Simulation summary

Within DFT-r2SCAN, Ge₂Zr₃ [P4/mbm, no. 127] is found to have an interband ε2 (0.5 eV) of 48, an interband ε2 (0.75 eV) of 35, an interband ε2 (1 eV) of 27, an interband ε2 (1.25 eV) of 20, an interband ε2 (1.5 eV) of 19 and an interband ε2 (2 eV) of 18.

FeKMo₂O₈ [P3̄m1, no. 164] was studied in r2SCAN+U, where its magnetic moment equals 0.00 μB/atom.

Within DFT-r2SCAN, Na₄Pt₃ [P6/mmm, no. 191] is found to have an absorption of a small sphere in water (400 to 700 nm) of 23 μm²/μm³ and an absorption of a small sphere in water (700 to 1350 nm) of 9.5 μm²/μm³.

AgSbF4 [I41md] was studied in DFT-r2SCAN, where its electron density of states mass equals 6.6 m_e, its effective density of conduction states at 300 K equals 4.3e+20 per cm³, its distance to the next conduction band equals 0.20 eV, its hole mass equals 0.66 m_e, its hole density of states mass equals 0.93 m_e and its effective density of valence states at 300 K equals 2.2e+19 per cm³.

Within DFT-r2SCAN, CuAu5Zn4 [P4/mmm] is found to have a volume of 15.4 Å³/atom.

Mg5GaSn4 [P4/mmm] was studied in DFT-r2SCAN, where its electrons per atom (filled shells, Ga 4s) equals 1.6, its band centre from the Fermi level (filled shells, Ga 4s) equals -5.90 eV, its electrons per atom (filled shells, Ga 4p) equals 2.8, its band centre from the Fermi level (filled shells, Ga 4p) equals -2.83 eV, its electrons per atom (filled shells, Sn 5s) equals 1.7 and its band centre from the Fermi level (filled shells, Sn 5s) equals -7.20 eV.

Co₅KS₈ [C2/m, no. 12] was studied in DFT-r2SCAN, where its shear modulus equals 45.9 GPa, its Young's modulus equals 117 GPa, its Poisson ratio equals 0.27, its density equals 4.34 g/cm³, its hydrostatic bulk modulus equals 79.7 GPa and its universal anisotropy index equals 0.81.

GaPt₂Sc₂ [Immm, no. 71] was studied in DFT-r2SCAN, where its quadrupole coupling size (Ga) equals 47.8 MHz and its highest NQR line (Ga) equals 25.3 MHz.

Within DFT-r2SCAN, In₃ScY₅ [P6̄2m, no. 189] is found to have a magnetic moment of 0.30 μB/atom.

Within DFT-r2SCAN, Al₂₃Ce₄Ni₆ [C2/m, no. 12] is found to have a nearest neighbours (Ni–Al) of 2.34 Å, a nearest neighbours (Al–Al) of 2.60 Å and a nearest neighbours (Ce–Al) of 3.07 Å.

Ca₃Sn₇Zn₂ [P2/m, no. 10] was studied in DFT-r2SCAN, where its field gradient Vzz (Zn) equals -1.49 ×10²¹ V/m², its field gradient's asymmetry (Zn) equals 0.98, its quadrupole coupling size (Zn) equals 4.40 MHz and its highest NQR line (Zn) equals 1.17 MHz.

CsSe₂SnTl [C2/m, no. 12] was studied in r2SCAN+rVV10, where its hole mass (at 9° from c) equals 0.82 m_e, its hole mass (along b) equals 1.2 m_e and its hole mass (at 9° from the normal to the bc plane) equals 4.0 m_e.